Simulation summary

According to r2SCAN on HSE06 geometries, a Re substitutional on Hf (Re_{Hf}) in monoclinic hafnium(IV) oxide (space group #14) (charge +2, spin 1/2, about C1 symmetry, nucleus: O with 1 Re at 1.86 Å and 2 Hf at 2.22 to 2.24 Å, 1.86 Å from the atom with the most spin) (remark: in a test radical the isotropic part was over 25% off the all-electron value) has a ¹⁷O Fermi contact term of -2.39 MHz and a ¹⁷O anisotropic hfi parameter (A∥ − a)/2 of -9.54 MHz.

According to transition-state theory on HSE06-D3(BJ)//r2SCAN+rVV10 with a ωB97M-V cluster correction, the reaction Si-H* + GaMe3 → Si-Me* + GaHMe2 (ligand's swap with surface hydrogen) on Si(100)-2×1 slab with the dangling bond of every dimer atom saturated by one H (cell area 1.18 nm²) (remark: not checked against measurements) has a decadic logarithm of the unimolecular rate constant (s⁻¹) for reaction of the adsorbed complex at 300 °C of 0.3 and a decadic logarithm of the unimolecular rate constant (s⁻¹) for reaction of the adsorbed complex at 400 °C of 1.9.

At the DFT (r2SCAN) level, an H atom (neighbours Zn at 1.61 Å (which has 2 O), Zn at 2.00 Å (4 O); nearest O at 2.47 and 2.80 Å) at an O vacancy with one H 2.2 Å away (charge -1; as H on metal; the missing O was bonded to 1 Ga and 2 Zn; the metals nearest to the vacant site are Zn at 1.6 Å, Ga at 1.7 Å, Zn at 1.7 Å, Zn at 2.7 Å and Zn at 3.3 Å) in InGaZnO4 in the amorphous phase (remark: such values missed their lab check, which had only other elements; a learned potential made the glass; it may ionize in a larger cell; metals trap two of the electrons, and in HSE06 such forms are almost never as stable as charge +1) shows a ²H quadrupole coupling C_Q (eQV_zz/h) of 0.067 MHz and an EFG tensor asymmetry of 0.07.

According to DFT (r2SCAN), an O atom (bonded to 3 In and 1 Ga; 3.88 Å from the defect) at an O vacancy holding two H (charge +2; as one H on metal and a hydroxyl; the missing O was bonded to 1 In and 2 Ga; nearest metals Ga at 2.0 Å, Ga at 2.1 Å, In at 2.4 Å, In at 3.0 Å and Ga at 3.7 Å) in amorphous indium-gallium oxide (2:1 In:Ga) (remark: such values missed their lab check; a learned potential made the glass) has a nuclear quadrupole coupling constant C_Q of ¹⁷O of -2.20 MHz and an EFG tensor asymmetry of 0.82.

At the HSE06 on r2SCAN+rVV10 geometries level, polar orthorhombic (Pca21) ZrO2 with Ga on 6.25% of the cation sites and compensating vacancies on 1.56% of the O sites (on a (001) polar-phase template at +1% epitaxial strain, in its own energetically favored orientation, one Zr30Ga2O63 quasirandom configuration) (remark: not checked against measurements) shows a theoretical E_gap (counting any defect levels) of 5.1 eV.

According to HSE06-D3(BJ)//r2SCAN+rVV10, the etch reaction InF3(s) + CF3COOH(g) → InF2(CF3COO)(g) + HF(g) of InF3(s) (space group R-3c) (remark: only r2SCAN+rVV10 has a lab check's verdict) has an overall reaction energy per removed atom of 2.81 eV.

At the binary-encounter-Bethe (BEB) theory on G0W0 levels//ωB97X-D3(BJ) level, gaseous TeMe (name: methyltellurium) (remark: not checked against measurements) shows a 50 eV total electron ionisation (EI) cross-section of 9.17 Å², a 70 eV total electron ionisation (EI) cross-section of 9.02 Å², a 100 eV total electron ionisation (EI) cross-section of 8.26 Å², a 200 eV total electron ionisation (EI) cross-section of 6.03 Å², a 500 eV total electron ionisation (EI) cross-section of 3.32 Å² and a 1000 eV total electron ionisation (EI) cross-section of 1.96 Å².

At the r2SCAN+rVV10//rev-vdW-DF2 level, the reaction Co(Me-amd)2* → Co(Me-amd)* + Me-amd* on Co/Si-terminated CoSi(100) precovered with 2.6 N(CH3)2 per nm² (1.56 nm² cell, Me-amd: N,N'-dimethylacetamidinate) (remark: the same calculation in rev-vdW-DF2 missed its lab check on clean surfaces' barriers; a lower path may have been missed; DFT didn't follow the whole path; the slab's lower magnetic state isn't used; may be bound too weakly, as this method favours another spin) shows a saddle-point energy with respect to the gaseous reactant of -2.70 eV.

At the DFT-PBEsol level, O atoms randomly occupying interstitial sites in CoAl (cobalt monoaluminide) (space group #221) (11.8 per 100 host sites, ferromagnetic initial configuration) (remark: the interstitials may not be on their most stable site; not fully relaxed) shows an RMS atomic displacement from lattice sites of 0.22 Å, a largest principal lattice strain in any cell vs. the perfect crystal at the same volume (±2 points) of 0.9 %, an average number of Al neighbors per interstitial atom of 2.5 and an average number of Co neighbors per interstitial atom of 2.1.

According to DFT (r2SCAN), an O atom (bonded to 2 Ga and 1 Zn at 1.86 to 1.99 Å) in non-crystalline In–Ga–Zn oxide with [In]:[Ga]:[Zn] = 1:3:2 (pristine, quenched model 6) (remark: such values missed their lab check; a learned potential made the glass) has a nuclear quadrupole coupling constant C_Q of ¹⁷O of 4.75 MHz and an EFG tensor asymmetry of 0.42.

At the r2SCAN with HSE06 band edges level, a Ga substitutional on La (Ga_{La}) in rhombohedral lanthanum aluminium oxide (space group #167) (remark: such peaks were too low in GaN) shows a free-to-bound emission peak (radiative hole capture, initial q = -2) of 1.55 eV.

At the ωB97X-D3(BJ) level, the addition reaction CrO2Cl2 + NH3 → Cr(NH2O)(OH)Cl2 in the gas phase shows a Hirshfeld charge of Cr in the first reactant of 0.70 e, a second reactant's reacting H–N bond length of 1.01 Å and a Mayer bond order (MBO) of the reactive H–N bond in the second reactant of 1.00.

According to harmonic transition-state theory on RPBE//rev-vdW-DF2, the reaction SiH3CH3* → CH3* + SiH3* on Si-terminated CoSi2(111) precovered with 3.4 (EtCp) per nm² (supercell area of 1.49 nm²) (remark: the layer has a lower arrangement that the search missed; only an estimate, as no saddle converged; the reactant is unbound in this method, so this means little) has a 200 °C forward rate constant, log10(k/s⁻¹) of -28.8, a 300 °C forward rate constant, log10(k/s⁻¹) of -21.7 and a 400 °C forward rate constant, log10(k/s⁻¹) of -16.7.

According to PW6B95-D3(BJ)//ωB97X-D3(BJ), the gas-phase oxidative addition RhH(CO)3 + N2H4 → RhH(NH2)2(CO)3 (remark: the same calculation in ωB97M-V missed its lab check on transition metals' reaction enthalpies) has a ΔH of reaction at 298 K of 10.2 kJ/mol.

At the r2SCAN on r2SCAN+rVV10 geometries level, an N atom (bonded to 2 C and Hf, and to Si of the surface; one of 2 alike) of intact adsorbed HfCp(NMe2)3 on bare β-Si3N4(0001) (coverage 0.67 per nm²) (remark: the surface is metastable, as it has a lower form; partly dissociated, with a bond stretched by over 18%; at best metastable, as a reacted form is lower) shows a ground-state q_Bader(N) of -1.50 e, a Bader charge of N with the core hole (hole charge included) of -1.32 e and a number of electrons gained by the adsorbate on core-hole formation from Bader analysis, which overestimates the charge transfer of 0.21.

According to DFT (r2SCAN), V_O defect in the interface region of a-La2O3 on a-HfO2 (4.5 Å from interface 2 in a-La2O3, coordinated by 4 La) (remark: one site in one model; not converged with the cell's size; a lower structure may be missing; the same calculation in HSE06 missed its lab check) has a +2/+1 trap level above the valence band edge of amorphous La2O3 of 2.49 eV.

According to DFT (r2SCAN), V_O with added H near the a-La2O3/a-SiO2 interface (distance from interface 1 into the amorphous La2O3: 3.1 Å) (remark: one site in one model; a metastable level in HSE06; the glass itself may hold the carrier; the passivant doesn't stay bonded at the defect; includes a wider rearrangement of the stack; its depth differs with its charge; the same calculation in HSE06 missed its lab check) has a +3/+2 trap level above the valence band edge of amorphous La2O3 of 3.19 eV.

According to RPBE on rescaled PBEsol geometries, a free-standing [110] nanowire (d = 1.27 nm) of Co (cobalt metal) (space group #225) (30 atoms per unit cell) has a g(E_F), electronic density of states per atom at the Fermi level of 0.939 states/(eV atom).

At the optB88-vdW//rev-vdW-DF2 level, the elementary step SiI2CH3* + * → SiICH3* + I* on Mo5Si3(110) with Si termination (remark: the same calculation in rev-vdW-DF2 missed its lab check) shows an intrinsic activation energy of the surface step, from the adsorbed reactant of 0.18 eV.

At the optB88-vdW//rev-vdW-DF2 level, CCHCH2CHCCHC* on Pt(111) (remark: the same calculation in rev-vdW-DF2 missed its lab check) shows a formation energy (reference species: CH4(g), H2(g)) of 7.24 eV.

At the r2SCAN+rVV10 level, Sb2Te3 (diantimony tritelluride) (space group #166) (tetradymite structure, sheared along [2-1-10] on (0001), remaining stresses zero) shows a gap between the layers (at 0% shear strain) of 2.976 Å, a gap between the layers (at 1.4% shear strain) of 2.979 Å, a gap between the layers (at 2.4% shear strain) of 2.997 Å, a gap between the layers (at 3% shear strain) of 3.012 Å, a gap between the layers (at 3.5% shear strain) of 3.020 Å and a gap between the layers (at 4.4% shear strain) of 3.048 Å.

According to RPBE//rev-vdW-DF2, the reaction cyclo[CH2CH2CH2CH2CH2CH2]* → cyclo[CH2CH2CH2CH2CH2CH]* + H* on Ir(100) (remark: not checked against measurements) has a reaction energy for separately adsorbed reactants and products of 0.05 eV.

At the HSE06+D3(BJ) level, a W vacancy near the interface of amorphous HfO2 on monolayer WSe2 (3.2 Å into the monolayer WSe2 from interface 1, at a site bonded to 6 Se) (remark: one site in one model; the carrier is trapped on other atoms nearby; the defect moves or rebonds away from this site; this method missed its lab check) shows an effective correlation energy U for defect charge q = +1 of 0.47 eV, an effective correlation energy U for defect charge q = 0 of -0.26 eV and an effective correlation energy U for defect charge q = -1 of 0.32 eV.

At the harmonic transition-state theory on optB88-vdW//rev-vdW-DF2 level, the reaction SiH3CH3* → SiH2CH3* + H* on Ni/Si-terminated NiSi(111) precovered with 1.3 iPr-amd per nm² (1.54 nm² cell, iPr-amd: N,N'-diisopropylacetamidinate) (remark: the same calculation in rev-vdW-DF2 missed its lab check on clean surfaces' barriers; an adsorbed state may be short-lived; only an estimate, as no saddle converged) shows a 200 °C forward rate constant, log10(k/s⁻¹) of 8.0, a 300 °C forward rate constant, log10(k/s⁻¹) of 8.6 and a 400 °C forward rate constant, log10(k/s⁻¹) of 9.1.

At the r2SCAN on HSE06 geometries level, Si on Hf's site next to Ti on Hf's site in HfSiO4 (space group I41/amd) (charge +1, spin 1/2, about C1 symmetry, nucleus: Ti with 7 O at 1.88 to 2.17 Å, part of the defect, 5.41 Å from the atom with the most spin) (remark: transition-metal guests' couplings missed their lab check; in a test radical the isotropic part was over 25% off the all-electron value) shows an isotropic part of the ⁴⁷Ti hyperfine tensor of 0.05 MHz and a dipolar hyperfine constant T for ⁴⁷Ti (A∥ = a_iso + 2T) of -0.03 MHz.

According to rev-vdW-DF2 on r2SCAN+rVV10 geometries, the reaction Ca-O + HF → Ca-F + H-O of one molecule with one Ca-O bond in CaMgSi2O6 glass (typical site, 2.36 Å Ca–O bond between the attacked Ca (bonded to 6 O) and the leaving O (bonded to 1 Si, 1 Mg and 1 Ca, at 104° and 129° to the bond)) (remark: not checked against measurements; a learned potential made the glass; other bonds change too; the search is unsure in glasses with a metal) has a pre-reactive complex energy relative to the separated reactants (free molecule and empty glass) of -0.50 eV.

At the harmonic transition-state theory on rev-vdW-DF2 level, the reaction Ru(CH2CHCHCH2)(PhEt)* + O* → Ru(CH2CHCCH2)(PhEt)* + OH* on Ru(10-15) precovered with 5.9 O per nm² (1.69 nm² cell, PhEt: ethylbenzene) (remark: this method missed its lab check on clean surfaces' barriers; the layer rearranges into a higher form than its reference, and a lower one may exist; the search may have missed a lower arrangement of the layer; may be too fast, as any rise to the separated fragments isn't counted) shows a log10 of the forward rate constant in s⁻¹ at 200 °C, per site at unit coverages of -4.0, a log10 of the forward rate constant in s⁻¹ at 300 °C, per site at unit coverages of -1.0 and a log10 of the forward rate constant in s⁻¹ at 400 °C, per site at unit coverages of 1.1.

At the DFT (r2SCAN) level, an extra Rh atom in amorphous Hf2Si2O5N2 (mean over cells' lowest sites) (remark: not checked against measurements; a learned potential made the glass; charge or spin leaves the guest in some cells) shows a (2+/3+) defect level above the top of the valence band of 0.84 eV.

According to HSE06 on r2SCAN+rVV10 geometries, a bilayer of PtSSe (Se-Pt-S from the bottom) on H-MoTe2 in AbA CaB stacking (sites lettered from the bottom, anions in capitals, strained to a common lattice) (remark: not checked against measurements) has a theoretical E_gap of 1.3 eV.

According to HSE06-D3(BJ)//r2SCAN+rVV10, the etch step (*O)3Si(NH2) + HF(g) → (*O)2SiF(NH2) + *OH (HF breaking the Si-O back bond) on (101) α-cristobalite SiO2 bearing 4.9 NH2 groups per nm² (cell area 1.63 nm²) (remark: the saddle covers only a later part of the step; the surface is metastable, as it has a lower form) has a theoretical HOMO–LUMO gap of the thin slab at the transition state, including surface states of 5.66 eV.

At the TASK level, the C interstitial near the SiO2/4H-SiC(1-100) interface (in SiO2 (amorphous), d = 5.1 Å from interface 2, bonded neighbours 1 O + 1 Si and 1 O + 2 Si in charge states +2 and -2, respectively) (remark: one site in one model; includes a wider rearrangement of the stack; the defect moves or rebonds away from this site; not converged with the cell's size; the same calculation in HSE06 missed its lab check) shows a Fermi level above the 4H-SiC VBM at which charge states +2 and 0 have equal formation energy of 0.93 eV.

At the ωB97M-V/SMD//B3LYP-D4 with 12 explicit outer waters and a learned potential's vibrations level, the aqueous conversion of [Ce(C2H3O2)2(OH)(H2O)3] (square antiprismatic, doublet, ligand bound by 4 carboxyl O) to [Ce(C2H3O2)2(OH)(H2O)3] (pentagonal bipyramidal, doublet, ligand bound by 3 carboxyl O) (ligand, in any protonation state: acetate) (remark: not checked against measurements; unsure by about 10 kJ/mol) shows a standard Gibbs energy change (ΔG°, 25 °C) of 2.0 kJ/mol.